Computed values

With TASK, we obtain for Si on Hf's site near the interface of Hf0.5Zr0.5O2/SiO2 on Si(001) (in Hf0.5Zr0.5O2 (amorphous), distance 0.7 Å to the first SiO2–Hf0.5Zr0.5O2 boundary, interface 2, site with 6-fold oxygen coordination) (remark: one site in one model; shallow levels aren't counted) a stable charge across the gap of Si of 0.00 e.
Calculations on a Si dangling bond (backed by three Si) with added SH near the interface of Al2O3 on Si(001) (0.9 Å into the Si from interface 1, the upper (001) face of Si against Al2O3) with r2SCAN (remark: one site in one model; shallow levels aren't counted; a lower structure may be missing; the passivant also bonds to other atoms) yield a stable charge across the gap of Si of 0.00 e.
Calculations on N on Si's site with added H near the interface of Si3N4 on Si(001) (4.3 Å into the Si from interface 1) with r2SCAN (remark: one site in one model; shallow levels aren't counted; the passivant doesn't stay bonded at the defect) yield a stable charge across the gap of Si of 0.00 e.
With HISS, we obtain for the O interstitial near the interfaces of a HfO2/SiO2/Si(110) gate stack (0.4 Å into the Si from interface 1, the upper (110) face of Si against SiO2, bonded to 2 Si at charge 0, bonded to 2 Si at charge -2) (remark: one site in one model; shallow levels aren't counted) a stable charge across the gap of Si of 0.00 e.